When a V-for-Mo substitution in 4% biaxially tensile-strained freestanding monolayer 2H-MoS2 is calculated with rev-vdW-DF2 (remark: not checked against measurements), the formation energy when neutral (from bcc V and bcc Mo) is 0.05 eV.

We ran HSE06 hybrid DFT on Hf_S point defect in suspended monolayer 2H-WS2 (remark: a lower bound, as the guest's own compounds aren't counted; not checked against measurements) and found that its formation energy when neutral (W-rich, with Hf from hcp Hf) is 1.93 eV and its formation energy when neutral (S-rich, with Hf from hcp Hf) is 3.30 eV.

When substitutional Fe on the W site with an adjacent H adatom in freestanding single-layer 2H-WSe2 is calculated with r2SCAN+rVV10 (remark: the same atoms are lower as another defect; a lower bound, as the guest's own compounds aren't counted; not checked against measurements), the formation energy when neutral (W-rich, with Fe from bcc Fe and H from H2 gas) is 3.02 eV and the formation energy when neutral (Se-rich, with Fe from bcc Fe and H from H2 gas) is 1.40 eV.

We ran rev-vdW-DF2 on W_Mo point defect in suspended monolayer 2H-MoSe2 (remark: a lower bound, as the guest's own compounds aren't counted; not checked against measurements) and found that its formation energy when neutral (Mo-rich, with W from bcc W) is 0.35 eV and its formation energy when neutral (Se-rich, with W from bcc W) is -1.50 eV.